Computed values

With PBE0-D3(BJ), we obtain for gaseous V(iPr)4 a r(V-C) between the central atom and the ligand of 2.019 Å, an intrinsic atomic orbital charge on the central V of 1.23 e and a QTAIM atomic charge q(V) at the central atom of 1.66 e.